Crystal, Space group, Case, Theory, Remark, Result
solution-phase equilibrium [Sr(C2HO4)(H2O)6]⁺ ⇄ [Sr(C2O4)(H2O)6] + H⁺ (solvent: water), -, "ligand, in any protonation state: oxalate", PBE0-D3(BJ)/SMD//B3LYP-D4 with 12 explicit outer waters, the same calculation in ωB97M-V/SMD missed its lab check; the method's mean absolute error on like measurements is 2.2 log units, acid dissociation exponent at 25 °C 1.3
isolated Pt adatom on F-covered Si(111) (F bound 1:1 to the top-layer Si atoms), -, -, transition-state theory on rev-vdW-DF2 with r2SCAN+rVV10's prefactor, "the same calculation in r2SCAN+rVV10 missed its lab check on barriers; the adatom is metastable, as it's lower once it enters or rearranges the surface; it lies within the top layers, so is no ordinary adatom; the saddle lies beneath the surface; an idealized termination", single-path hopping rate in the most favorable direction at 25 °C 200000 s⁻¹; single-path hopping rate in the most favorable direction at 100 °C 5.3e+06 s⁻¹; single-path hopping rate in the most favorable direction at 250 °C 2.2e+08 s⁻¹; single-path hopping rate in the most favorable direction at 400 °C 1.8e+09 s⁻¹
(0001)-oriented β-Si3N4 with 6.0 NH2 and 6.0 NH surface species per nm², -, "band of the N-H stretch of hydrogen-bonded NH bonded to two Si (the higher in wavenumber of 2 such; one mode per cell) at the reacting site after the step N-H* + SiHCl3 → N-SiHCl2* + HCl, cell area 1.5 nm²", GGA-PBEsol, such values missed their lab check in r2SCAN+rVV10; the product may have lower forms, harmonic vibrational wavenumber ν̃ 3078 cm^-1
a free-standing (001) film of 6 cation layers cut from tetragonal (P42/nmc) HfO2, -, "indexed on a 3.6 × 3.6 × 5.2 Å cell, with 4 H2O taken up on each face per 25 Å² cell", PBEsol on r2SCAN+rVV10 geometries, the same calculation in r2SCAN+rVV10 missed its lab check; it may have no barrier to the lower form; only metastable, "surface energy per unit area (mean of both faces, relative to the crystal and free H2O at 0 K) -0.99 J/m^2"
H diffusion along the (10-13)[1-210] symmetric tilt grain boundary in hcp Ru, -, -, GGA-PBEsol, the same calculation in r2SCAN missed its lab check, "relative energy of substitutional H, referenced to the most stable H state there 1.97 eV; energy of H in the interstitial position above its ground-state configuration there 0.00 eV"
sapphire (Al2O3), -, "C incorporated on the Al sublattice (CAl), net magnetization 0 μB (q = -1), 1 μB (q = -2), metastable geometry for q = -1", DD-r2SCAN, "it has rearranged away from the named sites; one charge is never the lowest (negative U); one vibration describes it poorly; other motions may carry the capture; such barriers missed their lab check, and real ones can be far lower", "Marcus electron-capture barrier, q = -1 0.08 eV"
pristine W(110) after an uptake of 14.2 O atoms nm⁻², -, "recoil ejection of O from the surface, outermost O atom with 3 O-W bonds to the surface, 7.217 eV recoil along the outward surface normal, 0.85 nm² cell, 0 K, single trajectory", r2SCAN molecular dynamics, -, ΔE_pot(t = 6.04 fs) 1.94 eV; ΔE_pot(t = 13.99 fs) 4.90 eV; ΔE_pot(t = 26.02 fs) 6.03 eV; ΔE_pot(t = 43.04 fs) 6.50 eV; ΔE_pot(t = 64.04 fs) 6.71 eV
amorphous InGaZnO4, -, "O atom (bonded to 1 In, 2 Ga and 1 Zn; 3.33 Å from the defect) at an O vacancy with one H 3.5 Å away (charge -1; as H on metal; the missing O was bonded to 3 In and 1 Ga; the metals nearest to the vacant site are In at 1.6 Å, In at 1.8 Å, In at 2.2 Å, Zn at 3.5 Å and Ga at 3.6 Å)", HSE06 on r2SCAN geometries, "such values missed their lab check; a learned potential made the glass; metals trap two of the electrons, and in HSE06 such forms are almost never as stable as charge +1", NQCC C_Q for ¹⁷O 3.58 MHz
"gallium zinc oxide (amorphous, 1 Ga per 5 Zn)", -, "O atom (bonded to 1 Ga and 2 Zn; 3.79 Å from the defect) at an O vacancy with one H 2.8 Å away (charge -1; as H on metal; the missing O was bonded to 1 Ga and 2 Zn; the metals nearest to the vacant site are Zn at 1.5 Å, Ga at 1.6 Å, Zn at 1.9 Å, Zn at 3.2 Å and Zn at 3.5 Å)", LAK on r2SCAN geometries, "such values missed their lab check; a learned potential made the glass; metals trap two of the electrons, and in HSE06 such forms are almost never as stable as charge +1", NQCC C_Q for ¹⁷O 5.26 MHz
"amorphous multicomponent oxide with In, Ga and Zn cations in a mole ratio of 1:4:1", -, "O atom (neighbours Ga at 1.85 Å (which has 4 O), Ga at 1.95 Å (5 O), In at 2.10 Å (5 O); 2.66 Å from the defect) at an O vacancy (charge 0; the missing O was bonded to 3 In and 1 Ga; nearest metals Ga at 1.6 Å, In at 1.8 Å, In at 2.6 Å, In at 2.7 Å and Ga at 3.2 Å), broadened by 1 eV, energy scale aligned to the experimental peak of ZnO", r2SCAN with half a core hole, such values missed their lab check; a learned potential made the glass, oxygen K-edge photoabsorption onset (defined by σ reaching 0.25 Mb) 531.90 eV; centroid energy of the O K-edge absorption spectrum between 528 and 548 eV 539.03 eV; position of the 1st of 3 absorption peaks at the O K edge 535.0 eV; O K-edge XAS peak position (peak 2 of 3) 539.0 eV; O K-edge XAS peak energy E_peak (3rd of 3) 541.9 eV
reaction Ir(hfac)(CO)2(g) + 8 O3(g) + 5/2 H2(g) → Ir(s) + 5 CO2(g) + 2 CO(g) + 8 O2(g) + 6 HF(g), -, hfac: hexafluoroacetylacetonate, RPBE//rev-vdW-DF2, "this method missed its lab check, putting depositions too far uphill", "reaction energy (electronic) -30.78 eV; ΔG_rxn (200 °C, each gas at 1 bar) -37.40 eV; ΔG_rxn (300 °C, each gas at 1 bar) -38.82 eV; ΔG_rxn (400 °C, each gas at 1 bar) -40.22 eV"
zinc blende GaP, "F-43m, cubic", "Si–vacancy complex (SiGa–VGa), charge +1, spin 3/2, about Cs symmetry, nucleus: P with 4 Ga at 2.36 to 2.37 Å, 6.7 Å from the atom with the most spin, mean of 2 alike", PBEsol on HSE06 geometries, the ground state is unsure; not a gapped ground state in this method, Voronoi atomic spin population ρ 0.046 electrons